Simulation summary

Compound	Symmetry	Case	Theory	Remark	Result	measured
B1 burnt lime	-	Ir-for-Ca substitution (IrCa), 1 in every 16 substituted	DD-r2SCANH	-	computed largest eigenvalue gap in the neighborhood of the Fermi level 4.397 eV; computed HOMO-LUMO gap 4.397 eV; total spin moment m<sub>s</sub> of the cell 1 Bohr magnetons; largest single-site spin moment (m<sub>max</sub>) 0.713 Bohr magnetons	undoped CaO (Fm-3m): band gap 7.0 eV
Zr<sub>2</sub>TaMoC<sub>4</sub>	P1	-	BLYP	-	density of states N(E) averaged over approximately E<sub>F</sub> ± 0.4 eV 0.379 states/eV per atom	-
BaNi<sub>3</sub>	R-3m	(11-20) surface plane, 6.1 Å thick film	GGA-PBEsol	-	surface energy σ 1.4 J/m2	-
MnCu<sub>3</sub>Al<sub>6</sub>	P3m1	(11-20) surface plane, 4.1 Å thick film	r²SCAN	-	computed electronic band gap 0.0 eV	-
CrRu<sub>3</sub>	P-6m2	(11-20) surface plane, 8.0 Å thick film	OFR2	-	density of states N(E) averaged over approximately E<sub>F</sub> ± 0.2 eV 1.139 states/eV per atom	-
Ba<sub>2</sub>PdZn<sub>4</sub>Ge<sub>3</sub>	C222	Ga-for-Zn substitution (GaZn) (site 3 of 3), 1 in every 12 substituted	optPBE-vdW	doubtful: it includes the strain energy of another functional's geometry	ΔE<sub>sub</sub> -0.2 eV	-
AlGa	Amm2	-	r²SCAN	-	lattice parameter a 8.934 Å; lattice parameter b 2.746 Å; c lattice constant 8.590 Å	-
In2AlBSb4	Pmm2	-	r2SCAN+D3(BJ)	-	computed HOMO-LUMO gap 0.032 eV	-
ThTlTe<sub>2</sub>Br	P2<sub>1</sub>/m	(110) surface plane, 8.0 Å thick film	GGA-PBEsol	-	computed electronic band gap 1.4 eV	-
Ti<sub>6</sub>Ga<sub>2</sub>C	Fm-3m	(111) surface plane, 4.7 Å thick film	PET-OMat-S (machine-learned potential)	-	surface energy σ 1.6 J/m2	-
ZrTi<sub>5</sub>C<sub>6</sub>	C2/m	N-for-C substitution (NC) (site 1 of 2), 1 in every 18 substituted	WC	-	density of states N(E) averaged over approximately E<sub>F</sub> ± 0.4 eV 0.178 states/eV per atom	-
Ca<sub>2</sub>PbBr<sub>6</sub>	-	S-for-Br substitution (SBr) (next to 1 Ca and 2 Pb) in a sheet, 1 in every 18 substituted	HSE	-	lattice parameter a 4.313 Å; lattice parameter b 22.55 Å; distance between the outermost atomic planes 3.275 Å; doped-site bond distance d<sub>avg</sub>, averaged over the 3 nearest neighbours 2.766 Å; areal strain based on area per atom -1.168 %	-
LaSO	Cmce	(110) surface, 10.7 Å film	HSE06@PBE	-	ionization energy 4.2 eV	-
In<sub>2</sub>Ga<sub>2</sub>Al<sub>3</sub>N<sub>7</sub>	R3m	neutral missing N atom (VN) (site 4 of 7), 42-site supercell	r2SCAN+rVV10	-	computed largest eigenvalue gap in the neighborhood of the Fermi level 1.409 eV; computed HOMO-LUMO gap 0.000 eV	-
La<sub>2</sub>Ir<sub>4</sub>CuGa<sub>3</sub>	P-4m2	-	N12	-	density of states N(E) averaged over approximately E<sub>F</sub> ± 0.4 eV 0.467 states/eV per atom	-
Co3AuSn2	P-3m1	(10-10) surface, 7.5 Å film	LDA	-	density of states N(E) averaged over approximately E<sub>F</sub> ± 0.2 eV 1.444 states/eV per atom; DOS spin polarization near E<sub>F</sub> -54.60 %; largest single-site spin moment (m<sub>max</sub>) 1.566 Bohr magnetons	-